Calculated properties

Task: estimate the r²SCAN+rVV10 result for ordered Cd$_{0.0625}$Zn$_{0.9375}$ (P$\bar{6}$m2).
Answer: atomic volume 14.6 Å³/atom

Q: What does GGA-PBEsol give for HgAg (Pmma)?
A: The crystal density is 13.71 g cm⁻³, the formation energy ΔE$_{cp}$ relative to the most competing phases is 18 meV per atom and the total density of states (TDOS) at E$_F$ is 0.30 per eV per atom.

Q: What does r²SCAN give for the (112) surface plane of AlCoAcLaO$_6$ (P2$_1$/m) (spin-restricted)?
A: The surface energy γ is 1.60 J m⁻².

Task: estimate the r²SCAN+U result for NiRbIO$_6$ (P312).
Answer: atomic volume 15.3 Å³/atom

Task: estimate the a learned potential, on slabs that it relaxed and DFT didn't result for BiRbO$_3$ (Pnma).
Answer: ⟨γ⟩_Wulff (MLIP-relaxed slabs, not DFT-relaxed) 0.49 J m⁻², area fraction of the dominant facet family in the Wulff shape (MLIP-relaxed slabs, no DFT relaxation) 47 %, flatness of the equilibrium crystal shape from slabs relaxed with a machine-learning potential rather than DFT 1.28, elongation of the Wulff polyhedron based on surface slabs relaxed by a machine-learned force field instead of DFT 1.09 and Wulff shape sphericity (MLIP-relaxed slabs, no DFT relaxation) 0.90

Task: estimate the r²SCAN result for PtSc$_2$ (Pnma).
Answer: formation energy from the elements -1.05 eV/atom

Task: estimate the r²SCAN result for AlMn$_4$B$_5$ (Cmcm).
Answer: E$_{surf}$ for the lowest-energy termination of the most easily formed face 1.83 J m⁻², electron work function for the energetically most favorable surface orientation and termination 4.00 eV and proportion of aluminum on the lowest-energy crystal face as viewed from above 87 %

Q: What does r²SCAN give for Ag$_3$LuO$_6$ (P3$_1$21)?
A: The compression modulus is 114 GPa.

Task: estimate the r²SCAN+rVV10 result for AgCsTe (R$\bar{3}$).
Answer: formation energy from the elements -0.72 eV/atom

Q: What does r²SCAN give for Mg$_2$RaAs$_2$ (P$\bar{3}$m1)?
A: The total magnetic moment per atom is 0.00 Bohr magnetons per atom.

Task: estimate the r²SCAN result for Mo$_4$W$_5$Ta$_3$ (C2/m).
Answer: atomic volume 16.2 Å³/atom

Q: What does r²SCAN give for Mo$_3$N (Amm2)?
A: The rigidity modulus is 136 GPa and the elastic modulus (E) is 356 GPa.